First-principles data

| crystal | case | theory | remark | result |
|---|---|---|---|---|
| initially bare W(110), then modified (added Cl: 7.1 per nm²) | recoil ejection of WCl2 from the surface, kick along the outward normal to the group WCl2 as a whole with ligands that it shared with its neighbours, which has 10 W-W and 4 Cl-W bonds to the surface and whose W lies 1.93 Å below the highest atom, 0.85 nm² cell at 0 K | r²SCAN+rVV10 on r²SCAN geometries | the same calculation in r2SCAN missed its lab check on differences between elements' cohesive energies | single-point removal energy of neutral WCl$_{2}$ with no geometry optimization 13.15 eV |
| 5-atom niobium nucleus on clean TiN(111) (Ti-terminated) | lowest-energy structure found, unreacted with the surface | DFT (PBEsol) | the same calculation in r2SCAN+rVV10 missed its lab check; includes a change of the slab's own moment; the slab's magnetism may be an artefact | −E$_{form}$ per atom of the adsorbed cluster, relative to isolated adatoms (positive = stable) 1.04 eV; adatom detachment energy (one atom, final state an isolated adatom) 1.16 eV; excess energy per atom relative to the bulk metal 0.75 eV; E$_{frag}$ (3 + 2 atoms, fragments adsorbed) 1.06 eV |
| amorphous Ga-Zn oxide (Ga:Zn = 2:1) | O atom (of those within 4 Å) whose 1s level changes most at an O vacancy (charge +2) | LAK with a full core hole on r²SCAN geometries | such values missed their lab check; a learned potential made the glass; some sites include a lasting rearrangement of the glass | average defect-induced shift in the oxygen K-edge absorption onset over 34 sites, each referenced to the same atom without the defect -0.02 eV; displacement of the oxygen K-edge absorption threshold energy from the same atom's defect-free value, minimum over 34 sites -1.39 eV; O K-edge XANES onset shift vs. the same atom without the defect (max of 34 sites) 0.66 eV; variability (1 SD) of the O K-edge absorption threshold shift across 34 sites 0.45 eV; O K-edge XAS onset shift vs. the same atom without the defect (mean of the 14 sites with 2 Ga and 1 Zn nearest neighbors) -0.04 eV; O K-edge XAS onset shift vs. the same atom without the defect (mean of the 3 sites with 2 Ga and 2 Zn nearest neighbors) 0.37 eV |
| H/Ge(111) at a coverage of one H on every top-layer Ge atom | etch step (*Ge)2Ge(OH)2 + H2O(g) → (*Ge)Ge(OH)3 + *GeH (H2O breaking the Ge-Ge back bond; once the site has reacted with 1 H2O), 1.25 nm² slab model | r²SCAN+rVV10 | this method missed its lab check on barriers | energy barrier from the adsorbed reactants to the transition state 1.56 eV; transition state energy E$_{TS}$ referenced to the free reactants 1.07 eV; E$_{a}$ (reverse) 0.87 eV |
| luzonite Ga$_{3}$AlAs$_{4}$ | potassium substitutional on gallium (K$_{\mathrm{Ga}}$), ordered phase of the alloy | r2SCAN meta-GGA | the spin is unsure | N$_{unpaired}$ (q = 0) 2; N$_{unpaired}$ (q = -1) 1; N$_{unpaired}$ (q = -2) 0.0; on-site magnetic moment of K in the 0 charge state, integrated over the PAW sphere 0.08 Bohr magnetons; on-site magnetic moment of K in the -1 charge state, integrated over the PAW sphere 0.02 Bohr magnetons |
| amorphous In-Ga-O with In:Ga = 1:2 | O atom (bonded to 1 In and 2 Ga; 3.99 Å from the defect) at an O vacancy with one H 4.3 Å away (charge +1; as H on metal; the missing O was bonded to 1 In and 2 Ga; the metals nearest to the vacant site are Ga at 1.9 Å, In at 2.0 Å, Ga at 2.3 Å, In at 2.9 Å and Ga at 3.5 Å) | r2SCAN meta-GGA | not checked against measurements; a learned potential made the glass; without the cell's charged background, about 0.2 eV higher per unit of positive charge; with the core hole its sign may differ | initial-state O 1s core-level binding energy shift relative to the O average in the defect-free film 0.16 eV; defect-induced initial-state shift in the O 1s binding energy of the same atom 0.00 eV |
| Ca/Zr co-substituted AlN in the layered hexagonal phase, kept flat, with cation-site fractions of 8.33% and 8.33%, respectively | wz (0001) in-plane lattice, ε$_{∥}$ = +1%, 1 SQS, Al$_{40}$Ca$_{4}$Zr$_{4}$N$_{48}$ | DFT-LDA | the same calculation in HSE06 missed its lab check | computed VBM–CBM gap (counting any defect levels) 1.45 eV |
| SiH$_{2}$Cl$_{2}$(ads) on NbSi$_{2}$(10$\bar{1}$2) (Si-term., 7.8 CH$_{3}$/nm² preadsorbed) | lateral cell area: 1.53 nm² | rev-vdW-DF2 | this method missed its lab check on clean surfaces; the surface itself rearranges; it may split as it lands; may include a further rebuilding of the surface | adsorption energy E$_{ads}$ (negative = bound) -0.30 eV |